Simulation summary

Calculations on TaWIrRh5 (Amm2) with LDA yield a calculated band gap of 0.00 eV.
Calculations on La₆GeSb₂ (#38) with r2SCAN+D3(BJ) yield a calculated band gap of 0.00 eV.
Calculations on Anh-B (Mg₁₄Si₅O₂₄) (+2% biaxial (001) strain at constant perpendicular cell length) with HISS yield a calculated band gap of 7.53 eV.
Calculations on Tl₃AsS₃ (#160) (+1.6% biaxial (0001) strain at constant perpendicular cell length) with LAK yield a calculated band gap of 1.55 eV.
With r2SCAN, we obtain for ordered Rb₀.₄Na₀.₆Br (#12) (-0.5% strain applied along the [001] axis) a calculated band gap of 4.64 eV.
Calculations on Li₃MoO₃F₃ (#146) with LDA yield a calculated band gap of 4.13 eV.
With r2SCAN, we obtain for K₅AuAs₂ (#166) a calculated band gap of 1.23 eV.
With DD-RSH-CAM, we obtain for Cs2HfF4Cl2 (C2/m) a calculated band gap of 9.89 eV.
With LDA, we obtain for Au₇Pt₂ (#162) a calculated band gap of 0.00 eV.
Calculations on Ca₂NiLi₃Ga₄ (#115) with rVV10 yield a calculated band gap of 0.00 eV.
With PBEsol+D3, we obtain for C₁₀Br₂₂ (#2) ((100) in-plane biaxial strain of -1.6%) a calculated band gap of 0.00 eV.
Calculations on LiGaSnSe4 (I-4) with evGW0@PBEsol yield a calculated band gap of 2.73 eV.